DFT results

| Compound | System | Method | Remark | Band composition (share of the assigned motion) [%] |
|---|---|---|---|---|
| α-cristobalite SiO2(101) with 4.9 single silanols per nm² | band of the skeletal bend at C bonded to three C and Hf (mixed with the C-C stretch of CH3 bonded to C; the higher in wavenumber of 2 such; 2 modes per cell) at the reacting site after the step O-H* + Hf(MeCp)2Me(OMe) → O-Hf(MeCp)Me(OMe)* + MeCpH, 1.6 nm² cell | r2SCAN+rVV10 | the product may have lower forms | 45 |